According to HSE06 on r²SCAN geometries, an O atom (bonded to 4 In; 3.11 Å from the defect) at an O vacancy (charge 0; the missing O was bonded to 3 In; nearest metals In at 1.9 Å, In at 2.4 Å, In at 3.1 Å, In at 3.7 Å and In at 3.8 Å) in In2O3 in the amorphous phase (remark: such values missed their lab check; a learned potential made the glass; the structure isn't a minimum in HSE06; it may ionize in a larger cell; includes a lasting rearrangement of the glass) has a NQCC C_Q for ¹⁷O of 2.14 MHz.
At the PBEsol + Landauer transport level, the MnP-type NiSi (111) twin boundary with S in place of Si (0.88 solute atoms per nm²) (remark: the same calculation in r2SCAN missed its lab check on pure metals' clean boundaries; may not be converged) shows a solute-induced increase in specific grain boundary resistance of 0.020 fΩ m², an area-normalized resistance of 1.49 fΩ m², a mean electron reflectivity of 48.1 % and an area-normalized Landauer conductance of 0.3225 ×10¹⁵ S/m².
According to r²SCAN, an In atom (bonded to 5 O; 3.96 Å from the defect) at interstitial H (charge -1; as a hydroxyl; nearest metals Ga at 2.6 Å, In at 2.6 Å, In at 2.6 Å, In at 2.7 Å and In at 3.2 Å) in amorphous indium gallium oxide with an atomic In:Ga ratio of 1:1 (remark: such values missed their lab check, which had only other elements; a learned potential made the glass; it may ionize in a larger cell; metals trap two of the electrons, and in HSE06 such forms are almost never as stable as charge +1) has a ¹¹⁵In quadrupole coupling C_Q (eQV_zz/h) of 441 MHz and an electric-field-gradient (EFG) asymmetry η of 0.37.
At the r²SCAN with semicore states level, an O atom (bonded to 2 In and 2 Ga at 2.04 to 2.20 Å) in InGaZnO4 in the amorphous phase (defect-free, quenched sample 6) (remark: such values missed their lab check; a learned potential made the glass) shows a NQCC C_Q for ¹⁷O of 2.67 MHz.
According to RPBE on r²SCAN geometries, Pt impurity in hexagonal TaSi2 (P6222, hexagonal) (rich limits set by the pure elements or spontaneous vacancies, ignoring other compounds) (remark: the same calculation in r2SCAN missed its lab check; this route is in doubt) has an equilibrium activation energy for diffusion by the Ta vacancy mechanism, relative to its most stable site (Ta-rich limit) of 10.20 eV and a Si-rich equilibrium activation enthalpy of diffusion via V_Ta, with its most stable site as the zero of energy of 6.86 eV.
At the rev-vdW-DF2 on r²SCAN+rVV10 geometries level, single aluminum adatom on suspended monolayer InSe without defects (remark: the same calculation in r2SCAN+rVV10 missed its lab check; may not be converged) shows a binding energy at the global-minimum site with respect to the free atom, positive if bound of 1.43 eV and a transition-state energy relative to the isolated atom, for passage through the sheet of -0.51 eV.
At the DD-RSH-CAM level, Be at a substitutional site in diamond (C) shows a shortest Be–C bond length, q = +1 of 1.69 Å, an off-center displacement of Be (charge state +1) of 0.01 Å, a shortest Be–C bond length, q = 0 of 1.63 Å, an off-center displacement of Be (charge state 0) of 0.06 Å, a shortest Be–C bond length, q = -1 of 1.62 Å and an off-center displacement of Be (charge state -1) of 0.06 Å.
According to r²SCAN, a Ga atom (neighbours O at 1.86, 1.88, 1.91, 1.94 and 2.07 Å; nearest metal Ga at 2.80 Å; 2.57 Å from the defect) at interstitial H (charge +1; as a hydroxyl; nearest metals Ga at 2.5 Å, Ga at 2.6 Å, Ga at 2.6 Å, Ga at 3.2 Å and Ga at 3.3 Å) in Ga2O3 in the amorphous phase (remark: such values missed their lab check; a learned potential made the glass) has a C_Q(⁷¹Ga) of -22.9 MHz and an electric-field-gradient (EFG) asymmetry η of 0.57.
According to ωB97M-V//ωB97X-D3(BJ), the product complex of the gas-phase ligand exchange Pt(CH3)2(cod) + AlCl3 → Pt(CH3)(cod)Cl + Al(CH3)Cl2 (singlet; cod: 1,5-cyclooctadiene) (remark: not checked against measurements) has a 298 K enthalpy referenced to the isolated reactants of -102.2 kJ mol⁻¹.
At the r²SCAN+rVV10 level, the band of the Si-H stretch of SiH bonded to Ge and two Si (one mode per cell) at the reacting site after the step Si2H6(g) → Si2H5* + H* (at the two atoms of one dimer (bare Si and bare Ge)) on clean Si(001)-2×1 (2.4 nm² cell) (remark: the product may have lower forms) shows an average length of the stretching bonds of 1.493 Å and a k_∥ (Cartesian, interatomic, along the bond) of 16.1 eV/Å².
According to LAK on r²SCAN geometries, a Zn atom (bonded to 3 O; 3.84 Å from the defect) at an O vacancy (charge +2; the missing O was bonded to 1 In, 1 Ga and 1 Zn; nearest metals In at 2.3 Å, Zn at 2.5 Å, Ga at 2.7 Å, In at 3.4 Å and In at 3.5 Å) in a-InGaZnO (In:Ga:Zn = 1:1:4) (remark: such values missed their lab check; a learned potential made the glass) has a C_Q (e²qQ/h) of ⁶⁷Zn of 53.8 MHz.
At the LC-ωPBE-D3(BJ)/SMD//B3LYP-D4 level, the cleavage of the Si–N bond of the silicon nitride cluster model Si(NH2)(OH)2-NH2 by HF in aqueous solution (3 further explicit waters, etchant at 1 mol/L, an alternative to the lowest path found, associative path) (remark: this method missed its lab check; ωB97M-V's Si-N barriers are far below those from measured etch rates) shows a ΔG‡(25 °C, largest rise from reactants or any earlier minimum) of 35.3 kJ mol⁻¹.
According to harmonic transition-state theory on optB88-vdW//rev-vdW-DF2, the decomposition of surface-bound Al(CH3)3Br to surface-bound Al(CH3)3 and bromine adatom on W(110) (remark: the same calculation in rev-vdW-DF2 missed its lab check on barriers; no saddle, as the path falls straight to the products; further bonds break past the saddle) has a log10 k_b (s⁻¹ per site, unit coverages) at 300 °C of 12.3.
At the harmonic transition-state theory on rev-vdW-DF2 level, the Ta(NH)Br3*-to-Ta(HBr)NBr2* step on an ε-TaN(10-11) slab terminated by N atoms (remark: this method missed its lab check on barriers; only an estimate, as no saddle converged) shows a base-10 logarithm of the forward reaction rate constant in s⁻¹ at 200 °C of -9.3, a base-10 logarithm of the forward reaction rate constant in s⁻¹ at 300 °C of -5.4, a base-10 logarithm of the forward reaction rate constant in s⁻¹ at 400 °C of -2.6 and a log10(k_rev/s⁻¹) at 300 °C of 7.7.
At the LAK on r²SCAN geometries level, 3C-SiC (F-43m) with Sn on 3.12% of the Si sites (1.5×10²¹ cm⁻³) (periodic array of neutral dopants, at the undoped r2SCAN lattice, no spin-orbit coupling) (remark: not checked against measurements) shows an E_V(doped) − E_V(undoped) with the host cores aligned of 0.030 eV, a remaining spectral weight at the top of the valence band of 93 %, a Sn-projected weight of the valence-band edge of 3.5 %, a dopant-induced CB edge shift (host-core reference) of 0.005 eV, a spectral weight retained by the conduction band edge of 98 % and a proportion of the CBM wavefunction residing on Sn of 4.3 %.
At the r²SCAN level, a P dopant on an O site in rhombohedral Pb2ZrTiO6 (R3m, rhombohedral) (on the 9b site with 1 Zr + 1 Ti + 1 Pb neighbours at a mean 2.19 Å) shows a shortest P–O bond length, q = +5 of 1.56 Å, an off-center displacement of P (charge state +5) of 1.96 Å, a shortest P–O bond length, q = +3 of 1.62 Å, an off-center displacement of P (charge state +3) of 1.04 Å, a shortest P–Ti bond length, q = -1 of 2.30 Å and an off-center displacement of P (charge state -1) of 0.30 Å.
At the rev-vdW-DF2//r²SCAN+rVV10 level, an inhibitor layer of (dimethylamino)trimethylsilane (bound by SiMe3(NMe2) + H* → SiC3H9* + C2H7N) on hydroxylated rutile SnO2(110), with 4.7 terminal OH and 4.7 bridging OH per nm² (1.29 nm² cell) (remark: r2SCAN+rVV10 missed its lab check on layers' densities and losses; this layer may not form) shows a ΔE per molecule added, θ = 0 → 0.8 nm⁻² of -0.69 eV, a ΔE per molecule added, θ = 0.8 → 1.6 nm⁻² of -0.75 eV, a ΔE per molecule added, θ = 1.6 → 2.3 nm⁻² of -0.83 eV and a ΔE per molecule added, θ = 2.3 → 3.1 nm⁻² of 0.63 eV.
At the HSE level, Al adatom on free-standing monolayer GaSe (remark: such sites, shapes and spins missed their lab check) shows a Δz of Al above the outermost atomic plane (q = +1) of 1.98 Å, a Bader (QTAIM) charge of the Al atom, q = +1 of 0.79 e, a total spin moment, charge state 0 of 1 Bohr magnetons, a nearest-neighbor Al–Se distance in charge state 0 of 2.83 Å, a Δz of Al above the outermost atomic plane (q = 0) of 1.99 Å and a Bader (QTAIM) charge of the Al atom, q = 0 of 0.69 e.
According to r²SCAN+rVV10 on rescaled PBEsol geometries, the (3 3 -1) facet of cubic Cu (Fm-3m, cubic) (unreconstructed, vicinal to (110)) (remark: not checked against measurements) has a work function of 4.56 eV.
At the r²SCAN+rVV10 level, a free-standing (001) film of 4 cation layers cut from polar orthorhombic (Pca21) ZrO2 (polar axis c, with 2 H2O taken up on each face and 1 × (H⁺ taken off on the positive face and H⁺ added on the negative face) per 27 Å² cell) (remark: not checked against measurements) shows a γ_surf (mean of both faces, relative to the crystal and free H2O at 0 K) of -0.20 J/m², a formation energy relative to monoclinic P21/c bulk and gas-phase H2O at 0 K of -46.7 meV per cation and a polymorph energy of the bulk from which the slab was cut, measured from the monoclinic (P21/c) bulk of 34.8 meV per cation.
According to r²SCAN, HfO2 in the orthorhombic Pbcn structure with 3.12% Ba on the cation sublattice and 1.56% charge-compensating vacancies on the O sublattice (clamped to the polar phase's (001) plane at +1% biaxial strain, in its own lowest orientation, one quasi-random Hf31BaO63 cell) (remark: not checked against measurements) has an energy difference from the polar Pca2_1 film, E − E_film(Pca2_1) of 63.7 meV per formula unit.
At the r²SCAN with HSE06 band edges level, a Cr dopant on a Hf site in triclinic HfZrO4 (P-1, triclinic) (an ordered alloy) (remark: such peaks were too low in GaN; this method missed its lab check on levels) shows a PL band maximum ħω_max for radiative capture of a CBM electron in charge state 0 of 2.41 eV.
According to ωB97M-V/C-PCM//B3LYP-D4, the formation of SiH3(NH2) and SiF(NH2)2(OSiH3) from HF and Si(NH2)2(OSiH3)(NHSiH3) in aqueous solution (undissociated molecules at 1 mol/L in pure water, no explicit solvent) (remark: checked against only a few measurements) has a change in Gibbs energy on reaction at 25 °C of -81.0 kJ mol⁻¹.
According to HSE06 ΔSCF on r²SCAN+rVV10 geometries, an Al atom (bonded to O and 2 C, and to N of the surface) of intact adsorbed AlMe2(OiPr) on β-Si3N4(0001) with 6.0 NH2 and 6.0 NH per nm² (coverage 0.67 per nm²) (remark: not checked against measurements) has an Al 2p3/2 core-level shift relative to Al bonded to O and 2 C in gas-phase AlMe2(OiPr) of -2.88 eV.
According to transition-state theory on r²SCAN+rVV10, SiH2I2 adsorbed on SiOCH, modeled as methylated amorphous SiO2 with 2.8 Si-CH3 and 1.4 OH per nm² (1.45 nm² cell) (remark: not checked against measurements; one patch of a glass that a learned potential made; the slab may have a lower form) has an activation energy of non-dissociative desorption at 250 °C (Arrhenius) of 0.45 eV, a log10 of the attempt frequency for molecular desorption in s⁻¹ at 250 °C of 17.0, a log10(k_des/s⁻¹) for molecular desorption at 150 °C of 11.6 and a log10(k_des/s⁻¹) for molecular desorption at 250 °C of 12.6.
According to HSE06 (relaxed in HSE06), an O vacancy in amorphous In-Ga-Zn oxide (In:Ga:Zn = 1:4:1) (174-atom sample no. 8) (remark: a learned potential made the glass; not checked against measurements; the RPA puts such levels lower in energy) has a CTL (+2/0) depth from the CBM, most stable site at each charge of 0.13 eV.
According to r²SCAN+rVV10, a rearranged hydroxyl-terminated (OH) hexagonal La2O3(0001) slab after HCl adsorption at 6.7 molecules nm⁻² (1.20 nm² cell) (remark: a rebuilt layer, which a real surface needn't reach; from a provisional projection) has a bond-averaged ICOHP before surface treatment for the retained back bonds to lanthanum of a raised surface oxygen atom binding 1 added H of -3.73 eV and an average ICOHP(O–La) after modification over the back bonds that remain intact for a lifted surface O bound to 1 added H of -2.71 eV.
At the ωB97M-V//PBE0-D3(BJ) level, the gas-phase reaction SeH(NMe2) → Se + HNMe2 (remark: not checked against measurements) shows a molar enthalpy of reaction, Δ_rH_m, at 298 K of 120.8 kJ mol⁻¹, a reaction Gibbs free energy at 298 K and 1 bar of 82 kJ mol⁻¹, a reaction Gibbs free energy at 500 K and 1 bar of 57 kJ mol⁻¹ and a reaction Gibbs free energy at 700 K and 1 bar of 32 kJ mol⁻¹.
At the rev-vdW-DF2//r²SCAN+rVV10 level, the reaction HfCl4 → HfCl3* + Cl* at a full inhibitor layer of butanethiol (bound by BuSH → C4H9S* + ½ H2; 5.7 per nm²) on clean (0001) facet of Ru (1.57 nm² cell) (remark: not checked against measurements; the inhibitors move aside, over an unknown barrier; the top may be a constrained point on the way into the layer) shows a transition-state energy referenced to the reactants at infinite separation of 1.96 eV and a ΔE_TS = E_TS(with inhibitor) − E_TS(without inhibitor), best site on each surface of 4.29 eV.
At the PBE0-D3(BJ) level, gaseous Ga(CH2Ph)Cl2 shows an interatomic distance between the central gallium atom and the carbon atom of the ligand of 1.951 Å, an interatomic distance between the central gallium atom and the chlorine atom of the ligand of 2.131 Å, an intrinsic atomic orbital (IAO) charge of the central Ga atom of 0.85 e and a Bader charge of the central Ga atom of 1.48 e.
According to LAK on r²SCAN geometries, Sb-doped Ge (Fd-3m, 6.8×10²⁰ cm⁻³, 1.56 at.% substitutional Sb) (periodic array of neutral dopants, at the undoped r2SCAN lattice, no spin-orbit coupling, conduction band edge taken at L) (remark: not checked against measurements) has a band velocity at E_F normalised to the undoped value after correction for band folding by the dopant array of 1, an unfolded spectral weight at the Fermi wave vector k_F of 98 %, a Sb-derived fraction of the band at the Fermi level E_F of 3.9 % and a replaced-atom character of the undoped band at the Fermi surface of 1.6 %.
At the transition-state theory on r²SCAN+rVV10 level, the reaction O-H* + HfI4 → O-HfI3* + HI on amorphous MoO3 surface bearing 4.1 OH groups per square nanometer, a model of the native oxide on Mo metal (1.46 nm² cell, gas at 10 Pa) (remark: not checked against measurements; a structure isn't fully relaxed; one patch of a glass that a learned potential made) shows an Arrhenius desorption energy E_des of the gaseous product, T = 250 °C of 0.38 eV, a log10(A_des / s⁻¹) for the gaseous product at 250 °C of 15.2 and a log10(k_des/s⁻¹) of the gaseous product at 250 °C of 11.5.